B₂LaLiO₅ (C222₁)
functional: r²SCAN
D_calc: 4.12 g/cm³
energy relative to the most stable decomposition products: 36 meV atom⁻¹
crystal binding energy relative to isolated atoms: 6.53 eV atom⁻¹

Bi₂CoZr₆ (P6̄2m)
functional: r²SCAN
D_calc: 8.57 g/cm³
energy relative to the most stable decomposition products: -42 meV atom⁻¹
crystal binding energy relative to isolated atoms: 5.22 eV atom⁻¹
Fermi-level density of states: 0.66 per eV per atom

CoMn₂Sb₂ (Ibam)
functional: r²SCAN
D_calc: 7.12 g/cm³
energy relative to the most stable decomposition products: 71 meV atom⁻¹
crystal binding energy relative to isolated atoms: 3.39 eV atom⁻¹
Fermi-level density of states: 0.41 per eV per atom

Au₃Cs₄F₁₃ (I4̄m2)
functional: r²SCAN
D_calc: 4.68 g/cm³
crystal binding energy relative to isolated atoms: 3.23 eV atom⁻¹

AgCoF₃ (R3̄c)
functional: r2SCAN+U
D_calc: 5.93 g/cm³
energy relative to the most stable decomposition products: -8 meV atom⁻¹

LiAuO2 (C2/m)
functional: r²SCAN
D_calc: 8.69 g/cm³
crystal binding energy relative to isolated atoms: 3.61 eV atom⁻¹

Cs2MgSn (Cmcm)
functional: r²SCAN
D_calc: 3.53 g/cm³
crystal binding energy relative to isolated atoms: 1.83 eV atom⁻¹

C₂RhU (P4/nmm)
functional: r²SCAN
D_calc: 12.01 g/cm³
energy relative to the most stable decomposition products: 205 meV atom⁻¹
crystal binding energy relative to isolated atoms: 6.69 eV atom⁻¹
Fermi-level density of states: 0.10 per eV per atom

AuBrCl₂Cs (I4/mmm)
functional: r²SCAN
D_calc: 4.94 g/cm³
energy relative to the most stable decomposition products: 13 meV atom⁻¹
crystal binding energy relative to isolated atoms: 2.79 eV atom⁻¹

Ca3HgN (Cmcm)
functional: r²SCAN
D_calc: 4.67 g/cm³
energy relative to the most stable decomposition products: 77 meV atom⁻¹
crystal binding energy relative to isolated atoms: 3.01 eV atom⁻¹
Fermi-level density of states: 0.45 per eV per atom

AsCsRb₂ (P6₃mc)
functional: r2SCAN+rVV10
D_calc: 3.63 g/cm³
energy relative to the most stable decomposition products: 12 meV atom⁻¹
crystal binding energy relative to isolated atoms: 1.81 eV atom⁻¹

BiBr₃Xe (Cmc2₁)
functional: r²SCAN
D_calc: 4.58 g/cm³
energy relative to the most stable decomposition products: 97 meV atom⁻¹
crystal binding energy relative to isolated atoms: 1.84 eV atom⁻¹

Ba₂Mg₁₄Ru₃ (R3̄m)
functional: r²SCAN
D_calc: 3.52 g/cm³
energy relative to the most stable decomposition products: 69 meV atom⁻¹
crystal binding energy relative to isolated atoms: 2.50 eV atom⁻¹
Fermi-level density of states: 0.44 per eV per atom

K₂S (Fm3̄m)
functional: r2SCAN+rVV10
D_calc: 1.84 g/cm³
energy relative to the most stable decomposition products: -173 meV atom⁻¹
crystal binding energy relative to isolated atoms: 2.91 eV atom⁻¹
expt.: density = 1.8 g/cm³ (fluorite, X-ray), cohesive energy = 199.9 kcal/mol (experimental atomization energy per formula unit)

HgTe₂Tl₂ (P2₁/c)
functional: r2SCAN+rVV10
D_calc: 8.11 g/cm³
energy relative to the most stable decomposition products: 65 meV atom⁻¹
crystal binding energy relative to isolated atoms: 2.30 eV atom⁻¹

B₂O₃ (Cmcm), spin-paired calculation
functional: r2SCAN+rVV10
D_calc: 2.44 g/cm³
crystal binding energy relative to isolated atoms: 6.77 eV atom⁻¹
expt.: B2O3 (amorphous, vitreous): density = 1.8766 g/cm³ (273 K); B2O3 (phase not stated): cohesive energy = 3145.7 kJ/mol (298.15 K, enthalpy of atomisation at 298 K)

Li2LaReN4 (I-42m)
functional: GGA-PBE
D_calc: 6.39 g/cm³
energy relative to the most stable decomposition products: -64 meV atom⁻¹
crystal binding energy relative to isolated atoms: 5.37 eV atom⁻¹

CrF₆NaV (P4₂nm)
functional: GGA-PBE
D_calc: 3.50 g/cm³
energy relative to the most stable decomposition products: 53 meV atom⁻¹
crystal binding energy relative to isolated atoms: 4.60 eV atom⁻¹
Fermi-level density of states: 0.43 per eV per atom

elpasolite Cs₂F₆LuNa
functional: r2SCAN+rVV10
D_calc: 5.46 g/cm³
energy relative to the most stable decomposition products: -47 meV atom⁻¹
crystal binding energy relative to isolated atoms: 4.90 eV atom⁻¹

Br₆PbRb₂ (Fm3̄m)
functional: GGA-PBE
D_calc: 4.15 g/cm³
energy relative to the most stable decomposition products: 62 meV atom⁻¹
crystal binding energy relative to isolated atoms: 2.50 eV atom⁻¹

K2PtAt6 (P21/c)
functional: r2SCAN+rVV10
D_calc: 7.15 g/cm³
energy relative to the most stable decomposition products: -13 meV atom⁻¹

Mo (Im-3m)
functional: r²SCAN
D_calc: 10.19 g/cm³
energy relative to the most stable decomposition products: 2 meV atom⁻¹
crystal binding energy relative to isolated atoms: 5.63 eV atom⁻¹
Fermi-level density of states: 0.55 per eV per atom
expt.: density = 10.2 g/cm³ (bc cubic, 293 K), cohesive energy = 6.821 eV per atom (heat of atomisation at 298 K)

Cs2In3Br9 (P321)
functional: r2SCAN+rVV10
D_calc: 4.74 g/cm³
energy relative to the most stable decomposition products: 31 meV atom⁻¹
crystal binding energy relative to isolated atoms: 2.92 eV atom⁻¹

WC-type BOs, spin-paired calculation
functional: r²SCAN
D_calc: 16.18 g/cm³
crystal binding energy relative to isolated atoms: 7.42 eV atom⁻¹
Fermi-level density of states: 0.24 per eV per atom